Si, germanium–vacancy pair (Ge_Si–V_Si), spin magnetic moments of 1 and 0 μB in charge states -1 and -2, respectively, metastable in charge state -1 by DD-r2SCAN (remark: one vibration describes it poorly; such barriers missed their lab check, and real ones can be far lower) -> classical capture barrier from the configuration-coordinate curves (electron capture at charge -1) 0.07 eV, Marcus capture barrier (electron capture at charge -1) 0.02 eV, Marcus capture barrier (hole capture at charge -2) 0.43 eV
neutral H atom interacting with a neutral Re atom in vacuum, lowest-energy state found, μ > 0 for Re(δ+) polarity by scalar-relativistic r2SCAN -> dipole moment (0.3 Å apart) 0.28 D, dipole moment (0.35 Å apart) 0.35 D, dipole moment (0.4 Å apart) 0.41 D, dipole moment (0.45 Å apart) 0.46 D, dipole moment (0.5 Å apart) 0.51 D, dipole moment (0.6 Å apart) 0.61 D
β-phase Ga₂O₃ (C2/m) doped on Ga sites to Si/(Si + Ga) = 2.5 at.% (9.5×10²⁰ Si atoms/cm³), uncharged dopants in a regular array, each next to 4 oxygen atoms, r2SCAN lattice as before doping, SOC ignored by LAK on r2SCAN geometries (remark: the same calculation in HSE06 missed its lab check) -> rise of the absorption edge (undoped host with as many electrons in rigid bands) 1.027 eV, optical effective mass (undoped host with as many electrons in rigid bands) 0.427 m_e, unscreened plasma energy (undoped host with as many electrons in rigid bands) 1.75 eV
aqueous conversion of [Zn(OH)(H2O)5]⁺ (octahedral, singlet) to [Zn(OH)(H2O)3]⁺ (tetrahedral, singlet), balanced with H2O(l) by LC-ωPBE-D3(BJ)/SMD//B3LYP-D4 with no outer waters (remark: not checked against measurements) -> standard Gibbs energy change at 25 °C -9.9 kJ/mol
gaseous MgHCl, name: chlorohydridomagnesium by PBE0-D3(BJ)//ωB97X-D3(BJ) (remark: not checked against measurements) -> vertical ionization energy 10.69 eV, adiabatic ionization energy 10.28 eV, adiabatic electron affinity 0.64 eV, anion vertical detachment energy 1.27 eV
pristine Ir(111), Cl atom (bonded to B, and to Ir of the surface; one of 2 alike) of intact adsorbed BCl3, coverage 0.98 × 10¹⁴ cm⁻² by r2SCAN on r2SCAN+rVV10 geometries (remark: at best metastable, as a reacted form is lower) -> Bader charge of Cl (ground state) -0.52 e, Bader charge of Cl (with the core hole, counting its charge) -0.02 e, adsorbate's gain of Bader electrons with the core hole (which overstates the charge transfer) 0.64
surface dissociation step HCO* + * → CH* + O* on Al/Co-terminated CoAl(110) by harmonic transition-state theory on rev-vdW-DF2 (remark: this method missed its lab check on barriers) -> log10 of the forward rate constant in s⁻¹ (200 °C) 8.3, log10 of the forward rate constant in s⁻¹ (300 °C) 9.1, log10 of the forward rate constant in s⁻¹ (400 °C) 9.7, log10 of the backward rate constant in s⁻¹ (300 °C, per site at unit coverages) 2.2
reactant complex of the gas-phase ligand exchange Pt(MeCp)(CH3)3 + AlCl3 → Pt(MeCp)(CH3)2Cl + Al(CH3)Cl2, spin multiplicity 1 by PBE0-D3(BJ)//ωB97X-D3(BJ) (remark: not checked against measurements) -> enthalpy at 298 K relative to the separated reactants -57.3 kJ/mol
Sn on In's site with added H near the interface of amorphous HfO2 on amorphous In3GaZn2O8, 1.5 Å into the amorphous In3GaZn2O8 from interface 1 by TASK (remark: one site in one model; the same calculation in HSE06 missed its lab check) -> transition level above valence band of amorphous In3GaZn2O8 (+2/0) 1.94 eV
removal of one neutral chlorine atom from NbFCl₄⁺ in vacuum to leave NbFCl₃⁺ by ωB97M-V//ωB97X-D3(BJ) (remark: not checked against measurements) -> dissociation energy at 0 K 0.53 eV
amorphous In-Ga-Zn-O (In:Ga:Zn = 2:2:1), In atom (bonded to 5 O at 2.09 to 2.21 Å), quenched structure 2, no defects by LAK on r2SCAN geometries (remark: such values missed their lab check, which had only other elements; a learned potential made the glass) -> quadrupole coupling C_Q of ¹¹⁵In -158 MHz
AlAs, erbium substituting for aluminum by HSE -> only stable charge 0.00 e
hydroxylated rutile SnO2(110), with 4.7 terminal OH and 4.7 bridging OH per nm², surface O atom (bonded to Sn, and to Mo of the adsorbate; 0.1 Å above the adsorbate-free surface's top heavy atom) beside the adsorbed product of the step O-H* + MoO2Cl2 → O-MoO2Cl* + HCl, coverage 0.78 per nm² by HSE06 ΔSCF on r2SCAN+rVV10 geometries (remark: its lab check passed, but had no case like this; the product may have lower forms) -> core-level O 1s binding energy (from the vacuum level of the adsorbate-free surface, calibrated to one measured line) 536.07 eV, core-level O 1s binding-energy shift (relative to the substrate's own line) 0.04 eV
atomic Cl adsorbed on fluorinated wurtzite ZnO(0001), with 5.6 bridging F per nm², coverage of 0.92 × 10¹⁴ cm⁻² by RPBE-D3//r2SCAN+rVV10 (remark: not checked against measurements; a self-trapped state could be lower; the gap nearly closes, so it's sensitive to the cell and method; the slab has an unscreened polarization field; a bond of the surface opens) -> adsorption energy (negative if bound) -1.79 eV, adsorption energy (against half a free Cl2 molecule) -0.50 eV
the gas-phase ion-pair formation e⁻ + EtC≡CEt → CH3CH2CCCH2⁺ + CH3⁻ + e⁻, parent molecule: 3-hexyne by B2GP-PLYP-D3(BJ)//ωB97X-D3(BJ) (remark: not checked against measurements) -> thermochemical threshold energy at 0 K 10.94 eV
amorphous In-Ga-Zn-O (In:Ga:Zn = 2:3:1), Ga atom (bonded to 5 O; 3.50 Å from the defect) (the higher in coupling of 2 such) at an O vacancy (charge 0; the missing O was bonded to 1 In and 2 Ga; nearest metals Ga at 1.5 Å, Ga at 1.5 Å, In at 2.3 Å, Ga at 2.7 Å and Ga at 3.5 Å) by HSE06 on r2SCAN geometries (remark: such values missed their lab check; a learned potential made the glass) -> quadrupole coupling C_Q of ⁷¹Ga -11.6 MHz